Computed values

* (-111)-oriented monoclinic ZrO₂ after surface hydroxylation (4.5 × 10¹⁴ OH/cm² in bridging sites), surface O atom (bonded to 3 Zr, and to Si of the adsorbate; 0.9 Å below the adsorbate-free surface's top heavy atom) beside intact adsorbed Si2H6, surface coverage 0.75 nm⁻²: r²SCAN on r²SCAN+rVV10 geometries (remark: a bond of the surface opens) ground-state Bader charge of O -1.46 e, net Bader charge of the core-ionized oxygen atom, core-hole charge included -0.90 e
* beta-Ga2O3 [C2/m], C on O's site next to Ti on Ga's site, charge +1, on the O site with 3 Ga at 1.84 to 1.94 Å and the Ga site with 6 O at 1.94 to 2.07 Å: DFT-r2SCAN O Bader charge averaged over 2 atoms of the type with the lower signed value among 2 types 2.2 Å from the defect center -1.30 e, O QTAIM charge (single atom, 2.2 Å from the defect centre, higher-valued of 2 site types there) -1.16 e, mean QTAIM charge q(O) of 2 atoms 2.4 Å from the centre of the defect -1.26 e, mean QTAIM charge q(Ga) of 2 atoms 2.5 Å from the centre of the defect 1.71 e, q_Bader(O) for one atom 2.9 Å from the defect center -1.29 e, mean QTAIM charge q(Ga) of 2 atoms 3.0 Å from the centre of the defect 1.90 e
* hydroxylated monoclinic HfO₂ (-111) facet with 2.3 terminal OH and 2.3 μ-OH groups per nm², surface O atom (bonded to Hf, and to Hf of the adsorbate; accepting an H bond from O; level with the adsorbate-free surface's top heavy atom) beside the adsorbed product of the step O-Hf(NMe2)3* + O → O-Hf(NMe2)2(NMeCH2)* + OH (earlier: Hf(NMe2)4 binds at O-H and loses NMe2 as HNMe2), surface coverage 0.76 nm⁻²: r²SCAN on r²SCAN+rVV10 geometries (remark: the product may have lower forms) ground-state Bader charge of O -1.25 e, net Bader charge of the core-ionized oxygen atom, core-hole charge included -0.75 e
* hydroxylated α-Al2O3(0001), with 5.1 terminal OH and 5.1 bridging OH per nm², surface O atom (bonded to 3 Al; accepting an H bond from O; 2.4 Å below the adsorbate-free surface's top heavy atom) beside intact adsorbed acetylacetone (enol), coverage 0.73 per nm²: r²SCAN on r²SCAN+rVV10 geometries (remark: a bond of the surface opens) ground-state Bader charge of O -1.63 e, net Bader charge of the core-ionized oxygen atom, core-hole charge included -0.94 e